Calculated properties

| formula | space group | system | method | result | experiment |
|---|---|---|---|---|---|
| zinc-blende AlP | F-43m | - | GGA-PBE | formation energy -0.64 eV/atom | formation enthalpy = -166.6 kJ/mol (sphalerite) |
| ZrO2 | P42/nmc | (101) surface, 5.9 Å film | GGA-PBEsol | surface energy 1.11 J/m2 | ZrO2 (tetragonal, P42/nmc): mean surface energy = 0.9 J/m² (powder, nanostructure, surface enthalpy, nanocrystalline, area from XRD crystallite size, oxide melt solution calorimetry) |
| Y2La4O9 | #12 | - | GGA-PBE | computed band gap 3.92 eV | - |
| Pd2CoRuSi8 | #10 | neutral point defect Co_Pd (site 1 of 2), pure-element reservoirs, 24-atom supercell | LDA | formation energy -0.39 eV | - |
| Ge6SiC | P3m1 | (11-20) surface, 9.6 Å film | GGA-PBE | density of states within about 0.2 eV of the Fermi level 0.213 states/eV per atom | - |
| copper(II) oxide | #131 | (101) slab, slab thickness = 7.7 Å | PW91 | work function 5.60 eV | CuO (C2/c): work function = 5.34 eV (photoemission) |
| NbTiGe2 | #65 | (010) slab, slab thickness = 4.7 Å | GGA-PBE | work function 3.47 eV | - |
| Ga4SbAs3 | P-43m | neutral Ga-on-As antisite, 32-atom cell, from the pure elements | PET-OMat-S (machine-learned potential) | formation energy 1.55 eV | - |